First-principles data

crystal, case, method, remark, isotropic ¹³C hyperfine coupling a [MHz], axial ¹³C hyperfine coupling b (A∥ = a + 2b) [MHz], net spin on the atom (in its Voronoi cell) [electrons]
4H-silicon carbide, "scandium-for-silicon substitution complexed with a magnesium-for-silicon substitution, 4H polytype, charge -1, spin 1, on the hexagonal site of Si and the quasi-cubic site of Si, about C1 symmetry, nucleus: C with 3 Si at 1.85 to 1.86 Å and 1 Mg at 2.14 Å, 3.3 Å from the atom with the most spin", PBEsol on HSE06 geometries, the ground state is unsure, 12.7, 17.2, 0.366